Computed values

RuLaAs2 (No. 139) / r2SCAN / main component Vzz of the EFG tensor at La: -7.76 ×10²¹ V/m² / (Vxx − Vyy)/Vzz at the La site: 0.00 / absolute value of eQV_zz/h at the lanthanum nucleus: 38.7 MHz / La NQR frequency ν_NQR (highest line): 8.28 MHz / main component Vzz of the EFG tensor at Ru: 3.42 ×10²¹ V/m² / (Vxx − Vyy)/Vzz at the Ru site: 0.00
magnesium nitride (Mg3N2) (No. 167) / r2SCAN / main component Vzz of the EFG tensor at Mg: 2.98 ×10²¹ V/m² / (Vxx − Vyy)/Vzz at the Mg site: 0.46 / absolute value of eQV_zz/h at the magnesium nucleus: 14.3 MHz / Mg NQR frequency ν_NQR (highest line): 4.14 MHz / main component Vzz of the EFG tensor at N: 0.45 ×10²¹ V/m² / (Vxx − Vyy)/Vzz at the N site: 0.00